Compound  Symmetry  Functional  Remark  Energy of mixing from BaSnO3 and BaTaO3 in the Pm-3m structure [meV/atom]
cubic Ba2TaSnO6  Fm-3m, #225  DFT-r2SCAN  doubtful: the cell and its end members may not have kept one structure  20.09